Calculated properties

4H-SiC, Al atom occupying a Si lattice site next to a F atom occupying a C lattice site, 4H polytype, charge +1, spin 1/2, on the hexagonal site of Si and the quasi-cubic site of C, about Cs symmetry, nucleus: Si with 4 C at 1.84 to 1.90 Å, 3.15 Å from the atom with the most spin by r²SCAN on HSE06 geometries (remark: this charge is never the stable one; the isotropic part lacks core polarization) -> isotropic ²⁹Si hyperfine coupling a -92.3 MHz, axial ²⁹Si hyperfine coupling b (A∥ = a + 2b) -1.63 MHz
diamond cubic Si, substitutional Au atom next to a substitutional In atom, charge 0, spin 1, about C3v symmetry, nucleus: Si with 3 Si at 2.33 to 2.35 Å and 1 In at 2.54 Å, 4.26 Å from the atom with the most spin, mean of 3 alike by HSE06 (remark: the ground state is unsure; the isotropic part lacks core polarization) -> isotropic ²⁹Si hyperfine coupling a -6.07 MHz, axial ²⁹Si hyperfine coupling b (A∥ = a + 2b) -2.76 MHz